Computed values

crystal  symmetry  system  method  remark  electronic DOS in a window of about ±0.2 eV centered on the Fermi energy [states/eV per atom]
tetragonal BaIn6Sn2  P4/mmm, tetragonal  -  HSE03+SOC  doubtful  0.599
monoclinic TaPtS2Se2  P2/m, monoclinic  at 2 GPa  HSE06+D3(BJ)  -  0.346